Calculated properties

rev-vdW-DF2+SOC predicts that Cu substituting for Pt (next to 2 B) in UPt4B (space group P6/mmm) (12.5% Cu) has a near-Fermi-level density of states (DOS, window half-width ≈ 0.4 eV) of 1.191 states/eV per atom, a total spin magnetic moment of the cell of 3.37 Bohr magnetons, a largest atomic spin magnetic moment of 1.611 Bohr magnetons and a maximum absolute local orbital moment of 2.094 Bohr magnetons.

PET-OMat-S (machine-learned potential) predicts that As1 Mg1 Pt1 (space group F-43m) has a volume per atom of 19.2 A^3/atom.